Simulation summary

Ni2AuSn2Sb2 (space group R-3m) by r2SCAN meta-GGA => shear modulus 29.0 GPa, Young's modulus 79.3 GPa, Poisson ratio 0.37, density 9.32 g/cm³, hydrostatic bulk modulus 97.8 GPa, universal anisotropy index 1.4
Ba3MoO9Ti2 (space group C2/m) by r²SCAN+U => shear modulus 105 GPa, Young's modulus 263 GPa, Poisson ratio 0.25, density 6.34 g/cm³, hydrostatic bulk modulus 176 GPa, universal anisotropy index 0.03
Fe8Hf3W (space group R3m) by r2SCAN meta-GGA => shear modulus 100 GPa, Young's modulus 252 GPa, Poisson ratio 0.25, density 11.5 g/cm³, hydrostatic bulk modulus 171 GPa, universal anisotropy index 0.09
FeB-type CuLa by r2SCAN meta-GGA => shear modulus 13.8 GPa, Young's modulus 38.1 GPa, Poisson ratio 0.38, density 6.84 g/cm³, hydrostatic bulk modulus 52.8 GPa, universal anisotropy index 1.5
Ba2HfN4Zr (space group P4mm) by r2SCAN meta-GGA => shear modulus 43.9 GPa, Young's modulus 116 GPa, Poisson ratio 0.32, density 6.89 g/cm³, hydrostatic bulk modulus 107 GPa, universal anisotropy index 1.5
H8Li3N4Na (space group I-4) by r2SCAN meta-GGA => shear modulus 10.0 GPa, Young's modulus 26.1 GPa, Poisson ratio 0.31, density 1.25 g/cm³, hydrostatic bulk modulus 22.7 GPa, universal anisotropy index 2.4
LaMgZn2Ga2 (space group P-3m1) by r2SCAN meta-GGA => shear modulus 45.9 GPa, Young's modulus 113 GPa, Poisson ratio 0.23, density 6.03 g/cm³, hydrostatic bulk modulus 69.3 GPa, universal anisotropy index 0.35
holmium oxychloride (space group P4/nmm) by r2SCAN meta-GGA => shear modulus 38.8 GPa, Young's modulus 100 GPa, Poisson ratio 0.29, density 7.24 g/cm³, hydrostatic bulk modulus 68.7 GPa, universal anisotropy index 2.1
calcium tetrafluoroborate (space group C2/m) by r2SCAN meta-GGA => shear modulus 11.8 GPa, Young's modulus 26.9 GPa, Poisson ratio 0.14, density 2.51 g/cm³, hydrostatic bulk modulus 5.7 GPa, universal anisotropy index 15
B2Ni4O25S6 (space group P-3) by r²SCAN+U => shear modulus 49.5 GPa, Young's modulus 120 GPa, Poisson ratio 0.21, density 3.45 g/cm³, hydrostatic bulk modulus 68.4 GPa, universal anisotropy index 0.16
InRu2Y2 (space group Immm) by r2SCAN meta-GGA => shear modulus 39.2 GPa, Young's modulus 105 GPa, Poisson ratio 0.34, density 7.67 g/cm³, hydrostatic bulk modulus 106 GPa, universal anisotropy index 0.45
GaPtRuSc (space group F-43m) by r2SCAN meta-GGA => shear modulus 89.8 GPa, Young's modulus 232 GPa, Poisson ratio 0.29, density 11.3 g/cm³, hydrostatic bulk modulus 188 GPa, universal anisotropy index 0.04
BiWO4 (space group Cmcm) by r²SCAN+U => shear modulus 65.4 GPa, Young's modulus 170 GPa, Poisson ratio 0.30, density 9.20 g/cm³, hydrostatic bulk modulus 127 GPa, universal anisotropy index 1.7
CaLa3Si8 (space group P-4m2) by r2SCAN meta-GGA => shear modulus 43.5 GPa, Young's modulus 110 GPa, Poisson ratio 0.26, density 4.36 g/cm³, hydrostatic bulk modulus 73.8 GPa, universal anisotropy index 0.17
Ag4Al7Ba3 (space group C2/m) by r2SCAN meta-GGA => shear modulus 22.6 GPa, Young's modulus 56.9 GPa, Poisson ratio 0.26, density 4.96 g/cm³, hydrostatic bulk modulus 36.6 GPa, universal anisotropy index 1.4
Sc3SbTe3 (space group I4132) by r²SCAN+rVV10 => shear modulus 31.7 GPa, Young's modulus 78.3 GPa, Poisson ratio 0.23, density 5.34 g/cm³, hydrostatic bulk modulus 49.2 GPa, universal anisotropy index 0.55